{"formula": "Zr2RuGe2", "sg": "P4/mbm", "case": "-1% uniaxial strain along [110]", "xc": "PBEsol", "mean density of states in a window of roughly ±0.2 eV centred on E_F [states/eV per atom]": 0.331, "elastic strain energy [meV/atom]": 1.449, "uniaxial stress (+ tensile, − compressive) [GPa]": -2.755}
{"formula": "orthorhombic Eu2MgZnAl6", "sg": "C222", "case": "-1.5% biaxial strain in the (100) plane", "xc": "r²SCAN", "mean density of states in a window of roughly ±0.2 eV centred on E_F [states/eV per atom]": 0.600, "spin polarization near E_F [%]": 55.17, "largest atomic spin magnetic moment [μ_B]": 6.880, "elastic strain energy [meV/atom]": 4.291, "mean in-plane stress σ_∥ (positive = tensile) [GPa]": -2.123}
{"formula": "monoclinic Hf2V2C3", "sg": "C2/m", "xc": "AM05", "mean density of states in a window of roughly ±0.2 eV centred on E_F [states/eV per atom]": 0.412}
{"formula": "monoclinic Cu3AsS3Se", "sg": "Cm", "case": "-2.25% biaxial strain in the (010) plane, other dimensions held", "xc": "MS-PBEl", "mean density of states in a window of roughly ±0.2 eV centred on E_F [states/eV per atom]": 0.076}
{"formula": "Zr8MnNi", "sg": "C2/m", "case": "+1.5% uniaxial strain along [010], other dimensions held", "xc": "r²SCAN", "mean density of states in a window of roughly ±0.2 eV centred on E_F [states/eV per atom]": 1.128, "elastic strain energy [meV/atom]": 2.759, "uniaxial stress (+ tensile, − compressive) [GPa]": 2.708}
{"formula": "AlCoSe3", "sg": "Cmc21", "xc": "mBEEF", "mean density of states in a window of roughly ±0.2 eV centred on E_F [states/eV per atom]": 0.089}
{"formula": "orthorhombic Mn2Co3PtNi2", "sg": "Pmm2", "xc": "LDA", "mean density of states in a window of roughly ±0.2 eV centred on E_F [states/eV per atom]": 1.775, "spin polarization near E_F [%]": 8.21, "largest atomic spin magnetic moment [μ_B]": 2.744}
{"formula": "Mn3B4", "sg": "Immm", "xc": "v2-sregTM", "mean density of states in a window of roughly ±0.2 eV centred on E_F [states/eV per atom]": 0.422, "spin polarization near E_F [%]": 4.04, "largest atomic spin magnetic moment [μ_B]": 2.173, "expt.": "ordered moment = 0.44 μB (powder, for Mn, Mn at 4(g) site, neutron diffraction)"}
{"formula": "Co5In2Ni", "sg": "R3m", "case": "-2% biaxial strain in the (10-10) plane", "xc": "HSE06", "mean density of states in a window of roughly ±0.2 eV centred on E_F [states/eV per atom]": 0.237, "spin polarization near E_F [%]": -12.96, "largest atomic spin magnetic moment [μ_B]": 2.340}
{"formula": "monoclinic Hf2CoNi3Si4", "sg": "Cm", "case": "+1.5% shear strain between [001] and [010]", "xc": "LDA", "mean density of states in a window of roughly ±0.2 eV centred on E_F [states/eV per atom]": 0.684}
{"formula": "LaNiGeN", "sg": "P4/nmm", "xc": "AM05", "mean density of states in a window of roughly ±0.2 eV centred on E_F [states/eV per atom]": 0.506}
{"formula": "hexagonal Hf6RhPb2", "sg": "P-62m", "case": "+1% uniaxial strain along [0001]", "xc": "r²SCAN", "mean density of states in a window of roughly ±0.2 eV centred on E_F [states/eV per atom]": 0.731, "uniaxial stress (+ tensile, − compressive) [GPa]": 0.865}
{"formula": "monoclinic CoPdNi2Si4", "sg": "Pm", "case": "-1.5% biaxial strain in the (001) plane", "xc": "rev-vdW-DF2", "mean density of states in a window of roughly ±0.2 eV centred on E_F [states/eV per atom]": 0.267}
{"formula": "TiCrAl6", "sg": "P4/mmm", "xc": "r²SCAN", "mean density of states in a window of roughly ±0.2 eV centred on E_F [states/eV per atom]": 0.341, "spin polarization near E_F [%]": -29.13, "largest atomic spin magnetic moment [μ_B]": 2.905}
{"formula": "tetragonal Mn6ZnGeN2", "sg": "P4/mmm", "xc": "r²SCAN", "mean density of states in a window of roughly ±0.2 eV centred on E_F [states/eV per atom]": 0.479, "spin polarization near E_F [%]": -55.15, "largest atomic spin magnetic moment [μ_B]": 3.453}
{"formula": "tetragonal Ti5MoRu4", "sg": "P4/mmm", "xc": "PBEsol", "mean density of states in a window of roughly ±0.2 eV centred on E_F [states/eV per atom]": 0.545, "polycrystalline shear modulus in the Voigt-Reuss-Hill approximation [GPa]": 97.29, "Young's modulus (Voigt–Reuss–Hill average) [GPa]": 254.8, "elastic stiffness constant C11 [GPa]": 392.6, "elastic stiffness constant C12 [GPa]": 154.2, "elastic stiffness constant C13 [GPa]": 128.4}
{"formula": "tetragonal Ti3AuIn2", "sg": "P4/mmm", "case": "-1.5% biaxial strain in the (001) plane", "xc": "rSCAN", "mean density of states in a window of roughly ±0.2 eV centred on E_F [states/eV per atom]": 0.885}
{"formula": "tetragonal CaIn2Sb", "sg": "P4/mmm", "xc": "HLE17", "mean density of states in a window of roughly ±0.2 eV centred on E_F [states/eV per atom]": 0.391}
{"formula": "monoclinic Mo5Ru3Ni2", "sg": "Cm", "case": "at 7.5 GPa", "xc": "LDA", "mean density of states in a window of roughly ±0.2 eV centred on E_F [states/eV per atom]": 0.933}
{"formula": "B19 MoRh", "sg": "Pmma", "case": "-1% biaxial strain in the (100) plane", "xc": "SCAN", "mean density of states in a window of roughly ±0.2 eV centred on E_F [states/eV per atom]": 0.720, "Fermi-surface average of v_F [10⁵ m/s]": 5.535}
{"formula": "orthorhombic Zr3Pd3Al2Ga", "sg": "Amm2", "xc": "LDA", "mean density of states in a window of roughly ±0.2 eV centred on E_F [states/eV per atom]": 0.454}
{"formula": "monoclinic indium monoantimonide", "sg": "C2/m", "xc": "HSE06", "mean density of states in a window of roughly ±0.2 eV centred on E_F [states/eV per atom]": 0.452, "Fermi-surface average of v_F [10⁵ m/s]": 12.82}
{"formula": "WPBi", "sg": "I4/mmm", "xc": "r²SCAN", "mean density of states in a window of roughly ±0.2 eV centred on E_F [states/eV per atom]": 0.481}
{"formula": "trigonal LaZrCo2Ge2", "sg": "P-3m1", "xc": "HSE06", "mean density of states in a window of roughly ±0.2 eV centred on E_F [states/eV per atom]": 0.349}
{"formula": "tetragonal SnInO4", "sg": "I-4m2", "xc": "LAK", "mean density of states in a window of roughly ±0.2 eV centred on E_F [states/eV per atom]": 1.116}
{"formula": "tetragonal KHg4Bi3", "sg": "P4/mmm", "case": "-4.5% biaxial strain in the (001) plane", "xc": "HSE12s", "remark": "doubtful", "mean density of states in a window of roughly ±0.2 eV centred on E_F [states/eV per atom]": 0.361}
{"formula": "cubic CaLaIn4", "sg": "F-43m", "xc": "HSE06", "mean density of states in a window of roughly ±0.2 eV centred on E_F [states/eV per atom]": 0.549}
{"formula": "cubic Ca3ZnO", "sg": "Pm-3m", "case": "+1% biaxial strain in the (110) plane", "xc": "r²SCAN", "mean density of states in a window of roughly ±0.2 eV centred on E_F [states/eV per atom]": 0.553, "elastic strain energy [meV/atom]": 1.485, "mean in-plane stress σ_∥ (positive = tensile) [GPa]": 1.077}
{"formula": "tetragonal Ca2Li4Zn3Ga", "sg": "P-4m2", "xc": "PBEsol", "remark": "doubtful", "mean density of states in a window of roughly ±0.2 eV centred on E_F [states/eV per atom]": 0.532}
{"formula": "Zr4MoN4", "sg": "I4/m", "case": "+1.5% biaxial strain in the (001) plane", "xc": "LDA", "mean density of states in a window of roughly ±0.2 eV centred on E_F [states/eV per atom]": 0.287}
{"formula": "tetragonal ScNb2Al4", "sg": "I4/mmm", "case": "on the lattice of LuNb2Al4", "xc": "HSE06", "mean density of states in a window of roughly ±0.2 eV centred on E_F [states/eV per atom]": 0.299}
{"formula": "triclinic BaBiS3", "sg": "P-1", "xc": "vdW-DF2", "mean density of states in a window of roughly ±0.2 eV centred on E_F [states/eV per atom]": 0.189}